{"compound": "Al1 La2 Pd4 Pt2", "space_group": "C2/m", "system": "+2.4% uniaxial strain along [001]", "method": "PBEsol", "electronic DOS in a window of about ±0.2 eV centered on the Fermi energy [states/eV per atom]": 0.371, "elastic strain energy [meV/atom]": 3.704, "uniaxial stress (+ tensile, − compressive) [GPa]": 2.690}
{"compound": "FeRuPd2", "space_group": "P3m1", "method": "v2-sregTM", "electronic DOS in a window of about ±0.2 eV centered on the Fermi energy [states/eV per atom]": 0.938, "average Fermi velocity [10⁵ m/s]": 3.571, "degree of spin polarisation around EF [%]": 12.52, "max. atomic spin moment ms [μB]": 2.421}
{"compound": "Fe5 Ni2 Rh1", "space_group": "I4/mmm", "system": "on the lattice of Fe5RhPt2", "method": "PBEsol", "electronic DOS in a window of about ±0.2 eV centered on the Fermi energy [states/eV per atom]": 1.124, "degree of spin polarisation around EF [%]": -62.24, "max. atomic spin moment ms [μB]": 2.850}
{"compound": "Ga2 In1", "space_group": "I4/mmm", "system": "+3% biaxial strain in the (001) plane", "method": "r2SCAN+SOC", "electronic DOS in a window of about ±0.2 eV centered on the Fermi energy [states/eV per atom]": 0.409, "average Fermi velocity [10⁵ m/s]": 14.04}
{"compound": "Cr1 Rh6 Ru2", "space_group": "C2/m", "system": "-1.2% biaxial strain in the (001) plane", "method": "HSE06", "electronic DOS in a window of about ±0.2 eV centered on the Fermi energy [states/eV per atom]": 0.737, "elastic strain energy [meV/atom]": 7.677, "direction-averaged in-plane stress σip (positive for tension) [GPa]": -8.116}
{"compound": "Cs1 Eu1 Te2", "space_group": "P6_3/mmc", "system": "+1.2% uniaxial strain along [0001]", "method": "PBEsol", "electronic DOS in a window of about ±0.2 eV centered on the Fermi energy [states/eV per atom]": 1.358, "degree of spin polarisation around EF [%]": 82.03, "max. atomic spin moment ms [μB]": 6.352, "elastic strain energy [meV/atom]": 0.460, "uniaxial stress (+ tensile, − compressive) [GPa]": 0.305}
{"compound": "Ca2Ir3As4", "space_group": "P4mm", "method": "PBEsol+SOC", "electronic DOS in a window of about ±0.2 eV centered on the Fermi energy [states/eV per atom]": 0.406}
{"compound": "S6 Ti3 V1", "space_group": "R-3", "method": "PBEsol", "electronic DOS in a window of about ±0.2 eV centered on the Fermi energy [states/eV per atom]": 0.578, "degree of spin polarisation around EF [%]": 16.28, "max. atomic spin moment ms [μB]": 1.487}
{"compound": "Ag1 Co3 Ru1", "space_group": "R3m", "method": "PBEsol", "electronic DOS in a window of about ±0.2 eV centered on the Fermi energy [states/eV per atom]": 1.188, "degree of spin polarisation around EF [%]": -38.39, "max. atomic spin moment ms [μB]": 1.666}
{"compound": "Ni5GeSi", "space_group": "P4/mmm", "method": "vdW-DF3-opt2", "electronic DOS in a window of about ±0.2 eV centered on the Fermi energy [states/eV per atom]": 0.248}
{"compound": "C1 N3 Nb3 Ti1", "space_group": "R3m", "system": "-1.5% biaxial strain in the (10-10) plane", "method": "MVS", "electronic DOS in a window of about ±0.2 eV centered on the Fermi energy [states/eV per atom]": 0.335}
{"compound": "Cu4 P3 Sr1", "space_group": "P4/mmm", "method": "HSEsol", "electronic DOS in a window of about ±0.2 eV centered on the Fermi energy [states/eV per atom]": 0.215}